First-principles data

PBEsol on HSE06 geometries predicts that a substitutional Ru impurity at the In site in c-indium sesquioxide (charge +1, spin 1, on the In site with 6 O at a mean 2.18 Å, about Ci symmetry, nucleus: In with 6 O at 2.11 to 2.22 Å, 3.83 Å from the atom with the most spin, mean of 2 alike) (remark: the isotropic part lacks core polarization) has an indium-115 isotropic HFC constant of 25.1 MHz and an axial hyperfine parameter b for indium-115 (with A∥ = a + 2b) of 1.51 MHz.